{"formula": "AlMe2(OiPr) adsorbed on fluorinated α-Al2O3(0001), with 15.3 bridging F per nm²", "case": "non-dissociative adsorption, θ = 0.73 nm⁻²", "xc": "r2SCAN+rVV10", "shortest nonbonded distance from adsorbate Al to surface F [Å]": 2.76}